First-principles data

tetragonal InB2AlN4 (I-4, tetragonal); MACE-MPA-0+D3(BJ) (machine-learned potential); E_form: -0.73 eV per atom
L12 AlCu3; SevenNet-0 (machine-learned potential); E_form: -0.19 eV per atom; vs experiment: AlCu3 (phase not stated): formation enthalpy = -16.8 kcal/mol (298 K)
KBeSb (P-6m2); PET-OMAD-S (machine-learned potential); E_form: -0.23 eV per atom
tetragonal TiVAl2 (I4/mmm, tetragonal); MS2 (remark: doubtful: it includes the strain energy of another functional's geometry); E_form: -0.35 eV per atom
rhombohedral Rb4ZnP2 (R-3m, rhombohedral); r2SCAN+SOC; E_form: -0.50 eV per atom
hexagonal BaSrZn4 (P6/mmm, hexagonal); DFT-PBEsol; E_form: -0.18 eV per atom
orthorhombic Nb3RuCN2 (Imm2, orthorhombic); DFT-PBEsol; E_form: -0.69 eV per atom
tetragonal Zr4PtAg (P4/mmm, tetragonal); DFT-PBEsol; E_form: -0.42 eV per atom
orthorhombic Cs4Au2SbP (Amm2, orthorhombic); r2SCAN+rVV10+SOC; E_form: -0.61 eV per atom
tetragonal Ti4Cr (I4/m, tetragonal); OFR2 (remark: doubtful: it includes the strain energy of another functional's geometry); E_form: 0.04 eV per atom
tetragonal PtNiCuAl3 (P4mm, tetragonal); DFT-PBEsol; E_form: -0.61 eV per atom
tetragonal RuAl (I41/amd, tetragonal); DFT-r2SCAN; E_form: -0.37 eV per atom; vs experiment: RuAl (Pm-3m): formation enthalpy = -120 kJ/mol
tetragonal Y2GeMoO8 (I-4, tetragonal); r2SCAN+D3(BJ); E_form: -2.95 eV per atom
tetragonal LiAg2SO4F (P-42m, tetragonal); DFT-PBEsol; E_form: -1.27 eV per atom
tetragonal Mg3BN3 (P4/mmm, tetragonal); vdW-DF-cx; E_form: -0.97 eV per atom
trigonal Mg2Zn2SSe3 (P3m1, trigonal); PBEsol+D3(BJ) (remark: doubtful: it includes the strain energy of another functional's geometry); E_form: -0.91 eV per atom
tetragonal Ti8Fe3Ni (P422, tetragonal); DFT-r2SCAN; E_form: -0.08 eV per atom
tetragonal AuCuHgSnS4 (I-4, tetragonal); DFT-PBEsol; E_form: -0.23 eV per atom
orthorhombic Ca3Hf2ZrO9 (Cmmm, orthorhombic); rVV10 (remark: doubtful: it includes the strain energy of another functional's geometry); E_form: -3.43 eV per atom
SrMgCo2Si2 (P-3m1); DFT (LDA); E_form: -0.49 eV per atom
orthorhombic Mn5Pt (Cmmm, orthorhombic); DFT-PBEsol (remark: doubtful); E_form: -0.12 eV per atom
orthorhombic CdTiO3 (Cmc21, orthorhombic); SCAN+rVV10 (remark: doubtful: it includes the strain energy of another functional's geometry); E_form: -2.52 eV per atom; vs experiment: CdTiO3 (phase not stated): formation enthalpy = -1231.8 kJ/mol (298 K)
tetragonal Cd2SnGeAs4 (I-4, tetragonal); DFT (LDA); E_form: -0.06 eV per atom
Ni2CuGa3 (P-3m1); PET-OMat-S (machine-learned potential); E_form: -0.24 eV per atom